- amorphous In-Ga-Zn oxide (In:Ga:Zn = 1:1:4), O atom (bonded to 1 In and 3 Zn at 1.96 to 2.11 Å), defect-free, quenched sample 6: HSE06 on r2SCAN geometries (remark: such values missed their lab check; a learned potential made the glass) quadrupole coupling C_Q of ¹⁷O 3.26 MHz
- the reaction Si3H8* → SiH3SiHSiH3* + H* on Si-terminated tetragonal MoSi2(112) precovered with 1.8 C6H6 per nm², 1.65 nm² cell: rev-vdW-DF2 Si-H distance in the transition state (breaking bond) 1.82 Å, magnitude of the transition state's imaginary frequency (rigid slab) 153 cm-1, net Bader charge on the adsorbate in the transition state -0.50 e, zero-point correction to the forward barrier -0.04 eV
- polar orthorhombic (Pca21) ZrO2 with Ga on 6.25% of the cation sites and compensating vacancies on 1.56% of the O sites, (111) film at -1% biaxial strain, one quasi-random Zr30Ga2O63 cell, uniform polarization reversal with the polar and spacer layers swapping roles: LDA (remark: the same calculation in r2SCAN+rVV10 missed its lab check; the polar phase is strongly distorted; real films switch at far lower fields) intrinsic coercive field from the path's steepest slope (forward) 8.5 MV/cm, intrinsic coercive field from the path's steepest slope (backward) 5.3 MV/cm
- H_i near the a-Al2O3/bixbyite In2O3(001) interface, 2.3 Å on the In2O3 (bixbyite) side of interface 1, bonded to 1 oxygen at charge +1 but to 2 indium at charge -1: HSE06 (remark: one site in one model; one charge is only metastable; this method missed its lab check) transition level above valence band of bixbyite In2O3 (+1/0) 5.41 eV, transition level below conduction band of bixbyite In2O3 (+1/0) -2.81 eV, transition level above valence band of amorphous Al2O3 (+1/0) 5.56 eV, transition level below conduction band of amorphous Al2O3 (+1/0) -0.12 eV